Simulation summary

At the PBE0-D3(BJ)//ωB97X-D3(BJ) level, the gas-phase dissociative ionization e⁻ + RuHCl → RuH⁺ + Cl + 2 e⁻ (remark: not checked against measurements; a ground state's spin is unsure) shows a thermochemical threshold at 0 K of 11.76 eV.

At the r²SCAN-D4//ωB97X-D3(BJ) level, the gas-phase dissociative electron attachment e⁻ + SiH3(OiPr) → SiH3⁻ + OiPr (remark: not checked against measurements) shows a thermochemical threshold at 0 K of 3.14 eV.

According to CCSD(T)//ωB97X-D3(BJ), F⁺ fragment ion production via e⁻ + POF₂ → POF + F⁺ + 2e⁻ in the gas phase (remark: not checked against measurements) has a thermochemical threshold at 0 K of 20.49 eV.

At the r²SCAN-D4//ωB97X-D3(BJ) level, the gas-phase ion-pair formation e⁻ + SiH(SiH3)2 → Si(SiH3)2⁺ + H⁻ + e⁻ (remark: not checked against measurements) shows a thermochemical threshold at 0 K of 10.30 eV.